First-principles data

hybrid DFT (HSE06) gives the F–Si complex (F_i–Si_Ga) in α-gallium(III) nitride a metastable charge-state transition level (1+/0) referenced to the VBM of 0.18 eV and a metastable charge-state transition level (1+/0) under the CBM of 3.02 eV.
r²SCAN+rVV10 gives Ba2Au (C2/m, #12) a ΔH_f of -0.52 eV atom⁻¹.
hybrid DFT (HSE06) gives Nb at the Sn position in CdSnF6 (R-3, #148) a charge-state transition level (1+/0) referenced to the VBM of 5.13 eV and a charge-state transition level (1+/0) under the CBM of 1.12 eV.
DFT (r2SCAN) predicts that the (100) face of ordered Cd0.25Zn0.75S (P-43m, #215) (outermost layer half a layer of Zn, subsurface 2 S) has an E_surf of 0.70 J m⁻².